crystal, space group, system, theory, remark, result
hexagonal WN, No. 187, sheared by +2.25% between the [0001] and [1-100] axes, optB88-vdW, -, theoretical band gap 0.00 eV
CaMg2Ir, No. 63, ε_biax = -0.5% in the (001) plane, DFT (PBEsol), -, "density of states within about 0.2 eV of the Fermi level 0.404 states/eV per atom; energy relative to the unstrained cell 0.348 meV/atom; mean in-plane stress, positive in tension -0.487 GPa"
MnFe2Co4Pt2, No. 156, ε_biax = -1% in the (0001) plane, DFT (PBEsol), -, volume 11.9 Å³/atom
TiNi5, P63/mmc, -, DFT (PBEsol), -, formation energy -0.20 eV/atom
LaPdIn2Si, No. 107, -, PET-OMat-S (machine-learned potential), -, elastic constant C44 40.57 GPa; Poisson's ratio (Hill average) 0.293; longitudinal speed of sound in a polycrystal 4.199 km/s; transverse speed of sound in a polycrystal 2.272 km/s; elastic Debye temperature 266.4 K
Mn3Pt, No. 115, +1.6% uniaxial strain parallel to [100], mBEEF, -, net magnetic moment 0.00 μB/atom
alpha-CsPbCl3, -, -, vdW-DF-C09, -, theoretical band gap 1.90 eV
Nb3TiSi2Sn2, No. 164, "P-3m1 ordering, 5% unlike pairs", hybrid DFT (HSE06), doubtful: it includes the strain energy of another functional's geometry, formation energy -0.32 eV/atom
VFe2Ni3, P4/mmm, +1.6% biaxial strain in the (001) plane, PBEsol+DMFT, -, largest lasting moment of a d shell in the paramagnet 2.186 μB; largest instantaneous moment of a d shell 2.562 μB
CaCoSb2, No. 129, -, DFT (PBEsol), -, density of states within about 0.2 eV of the Fermi level 0.550 states/eV per atom; spin polarisation near the Fermi level 11.38 %; largest spin moment on one atom 0.603 μB; orbital moment of the most magnetic element 0.044 μB
MnTiF6, No. 2, -, DFT (PBEsol), -, bulk modulus 12 GPa
1T-HfS2, P-3m1, -, TASK, -, mean electron effective mass 0.63 m_e
C20H8Cl4N2, No. 14, -, rVV10, -, theoretical smallest direct gap 0.458 eV
Cd5BeS3Se3, No. 156, -, DFT (PBEsol), -, hole mass (harmonic mean over directions) 0.297 m_e
SrHfPb2O6, No. 216, cell parameters taken from CaHfPb2O6, LDA (VWN), -, theoretical band gap 2.73 eV
In2BiTe, No. 123, -, GAM, -, formation energy 0.06 eV/atom